Simulation summary

formula & space group & functional & energy of mixing from Na4Cl3Br and Ag4Cl3Br in the Pm-3m structure [meV/atom] & Poisson's ratio (Hill average) & longitudinal speed of sound in a polycrystal [km/s] & transverse speed of sound in a polycrystal [km/s] & elastic Debye temperature [K] \\
\hline
Na$_3$AgCl$_3$Br & Pm$\bar{3}$m & DFT (PBEsol) & 14.18 & 0.306 & 3.817 & 2.018 & 238.9 \\